DFT results

1. RbKAs2F12 (space group P-1, triclinic): GGA-PBEsol volume 15.2 Å³ per atom
2. MnZnC2O6 (space group R-3, rhombohedral): GGA-PBEsol shear modulus (Hill average) 49.97 GPa, Young's modulus (Hill average) 131.7 GPa, elastic constant C11 234.1 GPa, elastic constant C12 105.8 GPa, elastic constant C13 79.26 GPa, elastic constant C33 139.1 GPa
3. HfPt2Se6 (space group P-3m1, trigonal), under uniaxial strain of -0.5% in the [1-100] direction: PBE+D3(BJ) mean transverse strain 0.164 %
4. Cd2ZrTiO4S2 (space group I4mm, tetragonal): DFT-LDA hole mass (harmonic mean over directions) 1.025 m_e
5. HfNbCN (space group R3m, rhombohedral), under uniaxial strain of -1.5% in the [0001] direction: GGA-PBE density of states within about 0.2 eV of the Fermi level 0.339 states/eV per atom, mean Fermi velocity 6.586 10⁵ m/s, energy relative to the unstrained cell 3.020 meV/atom, uniaxial stress, positive in tension -5.482 GPa
6. GeS2 (germanium disulfide), 2D form, uniaxial strain of -1.5% in the sheet plane, transverse to the shortest primitive vector: GGA-PBEsol calculated band gap 1.37 eV
7. Na6S5O (space group P31m, trigonal): r²SCAN lowest optical phonon at the zone centre (negative if imaginary) 64.12 cm⁻¹, mean electronic relative permittivity 3.332, long-wavelength refractive index (mean over directions) 1.825
8. PdReS4 (space group P2/m, monoclinic), cell parameters taken from PtReS4: DFT-LDA density of states within about 0.2 eV of the Fermi level 0.564 states/eV per atom